DFT results

When the gas-phase dissociation MgH(OEt)⁻ → MgH + OEt⁻ is calculated with ωB97M-V//ωB97X-D3(BJ) (remark: not checked against measurements), the E_diss at 0 K is 2.68 eV.
We ran ωB97M-V//ωB97X-D3(BJ) on SnF3(NH2)⁺ → F⁺ + SnF2(NH2) in the gas phase (remark: not checked against measurements) and found that its E_diss at 0 K is 11.59 eV.
When the gas-phase dissociation Si(vinyl)Cl⁻ → SiCl + C2H3⁻ is calculated with ωB97M-V//ωB97X-D3(BJ) (remark: not checked against measurements), the E_diss at 0 K is 3.97 eV.
When gas-phase bond cleavage in TiCl3Br⁻ yielding TiCl2Br + Cl⁻ is calculated with ωB97M-V//ωB97X-D3(BJ) (remark: not checked against measurements; unsure, as CCSD(T) disagrees), the E_diss at 0 K is 3.18 eV.
We ran ωB97M-V//ωB97X-D3(BJ) on the gas-phase dissociation NbCl4(NCO)⁻ → NbCl4 + NCO⁻ (remark: not checked against measurements) and found that its E_diss at 0 K is 2.89 eV.
When gas-phase bond cleavage in BeCl2⁻ yielding BeCl + Cl⁻ is calculated with ωB97M-V//ωB97X-D3(BJ) (remark: not checked against measurements), the E_diss at 0 K is 2.25 eV.
We ran ωB97M-V//ωB97X-D3(BJ) on the gas-phase dissociation SnCl4(NHMe2)⁻ → SnCl4⁻ + HNMe2 (remark: not checked against measurements) and found that its E_diss at 0 K is 0.50 eV.
When the gas-phase dissociation AlH2(NHtBu)⁻ → AlH2⁻ + NHtBu is calculated with ωB97M-V//ωB97X-D3(BJ) (remark: not checked against measurements; the ion is at best metastable), the E_diss at 0 K is 3.12 eV.
When the gas-phase dissociation TiF4(py)⁺ (in loosely held pieces) → TiF3(py) + F⁺ (py: pyridine) is calculated with ωB97M-V//ωB97X-D3(BJ) (remark: not checked against measurements), the E_diss at 0 K is 12.85 eV.
When gas-phase bond cleavage in SiHFBr2⁻ yielding SiHFBr + Br⁻ is calculated with ωB97M-V//ωB97X-D3(BJ) (remark: not checked against measurements), the E_diss at 0 K is 1.47 eV.
When the gas-phase dissociation GaMe2(OH2)⁺ → GaMe(OH2) + CH3⁺ is calculated with ωB97M-V//ωB97X-D3(BJ) (remark: not checked against measurements), the E_diss at 0 K is 6.17 eV.
We ran ωB97M-V//ωB97X-D3(BJ) on formation of the OH⁻ fragment ion from gas-phase SnF(OH)3⁻ by neutral loss of SnF(OH)2 (remark: not checked against measurements) and found that its E_diss at 0 K is 3.37 eV.
We ran ωB97M-V//ωB97X-D3(BJ) on WBr4⁺ → Br⁺ + WBr3 in the gas phase (remark: not checked against measurements) and found that its E_diss at 0 K is 6.85 eV.
When formation of the SH⁻ fragment ion from gas-phase SiCl(SH)⁻ by neutral loss of SiCl is calculated with ωB97M-V//ωB97X-D3(BJ) (remark: not checked against measurements), the E_diss at 0 K is 2.30 eV.
We ran ωB97M-V//ωB97X-D3(BJ) on the fragmentation of gaseous TaF2⁺ to TaF⁺ and a neutral F atom (remark: not checked against measurements) and found that its E_diss at 0 K is 6.13 eV.
We ran ωB97M-V//ωB97X-D3(BJ) on the gas-phase dissociation WF6(PMe3)⁺ (in loosely held pieces) → WF6 + PMe3⁺ (remark: not checked against measurements) and found that its E_diss at 0 K is 1.21 eV.
We ran ωB97M-V//ωB97X-D3(BJ) on the gas-phase dissociation ZrCpH⁻ → ZrCp + H⁻ (remark: not checked against measurements; a ground state's spin is unsure) and found that its E_diss at 0 K is 2.94 eV.
We ran ωB97M-V//ωB97X-D3(BJ) on RhH(CO)2⁺ → H⁺ + Rh(CO)2 in the gas phase (remark: not checked against measurements) and found that its E_diss at 0 K is 8.51 eV.
When the gas-phase dissociation GeMe3(OPh)⁺ → GeMe3 + OPh⁺ is calculated with ωB97M-V//ωB97X-D3(BJ) (remark: not checked against measurements), the E_diss at 0 K is 4.43 eV.
When the gas-phase dissociation Hf(SMe)4⁻ → Hf(SMe)3 + SMe⁻ is calculated with ωB97M-V//ωB97X-D3(BJ) (remark: not checked against measurements), the E_diss at 0 K is 3.23 eV.
When the gas-phase dissociation GaMe(PH3)⁻ → Ga(PH3) + CH3⁻ is calculated with ωB97M-V//ωB97X-D3(BJ) (remark: not checked against measurements; a structure keeps a stray imaginary mode; more diffuse functions might bind the anion more; the ion is at best metastable), the E_diss at 0 K is 2.43 eV.
We ran ωB97M-V//ωB97X-D3(BJ) on the gas-phase dissociation ZrCl3(O2CH)⁺ → ZrCl2(O2CH) + Cl⁺ (remark: not checked against measurements) and found that its E_diss at 0 K is 7.07 eV.
When the removal of one neutral hydrogen atom from a free, rearranged InH2F⁺ ion to leave InHF⁺ is calculated with ωB97M-V//ωB97X-D3(BJ) (remark: not checked against measurements), the E_diss at 0 K is 2.39 eV.
We ran ωB97M-V//ωB97X-D3(BJ) on the gas-phase dissociation CuCp(PF3)⁻ → CuCp + PF3⁻ (remark: not checked against measurements) and found that its E_diss at 0 K is 2.33 eV.
When the gas-phase dissociation HfCp2Br⁻ → HfCp2⁻ + Br is calculated with ωB97M-V//ωB97X-D3(BJ) (remark: not checked against measurements), the E_diss at 0 K is 5.16 eV.
We ran ωB97M-V//ωB97X-D3(BJ) on the dissociation of Zr(SH)4⁺ into Zr(SH)3⁺ and SH in the gas phase (remark: not checked against measurements) and found that its E_diss at 0 K is 1.70 eV.
When the gas-phase dissociation RuCp(allyl)(CO)⁺ → RuCp(CO) + allyl⁺ is calculated with ωB97M-V//ωB97X-D3(BJ) (remark: not checked against measurements), the E_diss at 0 K is 4.42 eV.
When the gas-phase dissociation MoO2(NMe2)⁻ → MoO2 + NMe2⁻ is calculated with ωB97M-V//ωB97X-D3(BJ) (remark: not checked against measurements), the E_diss at 0 K is 4.98 eV.
We ran ωB97M-V//ωB97X-D3(BJ) on the gas-phase dissociation SiCl3(dmae)⁻ → SiCl2(dmae)⁻ (as loosely held pieces) + Cl (dmae: 2-dimethylaminoethoxo) (remark: not checked against measurements) and found that its E_diss at 0 K is 2.55 eV.
We ran ωB97M-V//ωB97X-D3(BJ) on the gas-phase dissociation Ru(NMe2)2⁺ → Ru(NMe2) + NMe2⁺ (remark: not checked against measurements; a ground state's spin is unsure; the ion is taken intact, though it has a lower isomer) and found that its E_diss at 0 K is 5.20 eV.
We ran ωB97M-V//ωB97X-D3(BJ) on the gas-phase dissociation Sn(vinyl)3⁻ → Sn(vinyl)2⁻ + C2H3 (remark: not checked against measurements) and found that its E_diss at 0 K is 2.81 eV.
When the gas-phase dissociation Rh(MeCp)2⁺ → Rh(MeCp) + MeCp⁺ is calculated with ωB97M-V//ωB97X-D3(BJ) (remark: not checked against measurements; a ground state's spin is unsure), the E_diss at 0 K is 7.09 eV.